| crystal | space group | functional | bulk modulus [GPa] |
|---|---|---|---|
| Mn-Ni compound MnNi₂ | Cmmm, #65 | r²SCAN | 176 |